crystal & space group & method & ρλ along the worst axis [×10⁻¹⁶ Ω m²] \\
\hline
SrIn$_2$Ge$_2$ & #164 & r2SCAN meta-GGA & 187 \\